With r2SCAN, we obtain for an O atom (neighbours Zn at 2.07 Å (which has 4 O), In at 2.10 Å (3 O), In at 2.13 Å (5 O), In at 2.27 Å (6 O); 4.04 Å from the defect) at an O vacancy holding one H (charge 0; as H on metal; the missing O was bonded to 3 In; nearest metals In at 2.1 Å, In at 2.2 Å, In at 2.8 Å, In at 2.9 Å and In at 3.5 Å) in amorphous In-Zn-O with In:Zn = 2:1 (remark: not checked against measurements; a learned potential made the glass; the structure isn't a minimum in HSE06; this form is never the stable one in HSE06) an oxygen-17 isotropic hyperfine coupling (HFC) of -61.0 MHz, a smallest-magnitude ¹⁷O A-tensor principal component of -42.0 MHz, an intermediate-magnitude principal component of the oxygen-17 hyperfine interaction of -42.0 MHz and a largest-magnitude principal value of the ¹⁷O hyperfine tensor of -97.0 MHz.